Simulation summary

[rev-vdW-DF2] solid Fe(C6H5O)(C5H5) (C6H5O has SMILES [O-]C=C1C=CC=C1), molecular crystal, space group P212121, 4 formula units per primitive cell: mean Fe-C bond length = 2.038 Å, shortest intermolecular C-H contact = 2.68 Å, shortest intermolecular O-H contact = 2.46 Å, shortest intermolecular H-H contact = 2.27 Å, shortest intermolecular Fe-C contact = 4.33 Å